{"formula": "amorphous multicomponent oxide with In, Ga and Zn cations in a mole ratio of 4:1:1", "case": "In atom (neighbours O at 2.10, 2.11, 2.13 and 2.31 Å; H at 1.82 and 2.29 Å; nearest metal In at 3.17 Å; 1.82 Å from the defect) at an O vacancy holding two H (charge 0; as two H on metals; the missing O was bonded to 3 In and 1 Zn; nearest metals In at 2.1 Å, In at 2.1 Å, In at 2.1 Å, In at 3.3 Å and In at 3.8 Å)", "xc": "HSE06 ΔSCF on r²SCAN geometries", "remark": "not checked against measurements; a learned potential made the glass; includes a lasting rearrangement of the glass", "In 3d chemical shift in binding energy, referenced to the average of all In sites in the defect-free film [eV]": -0.07}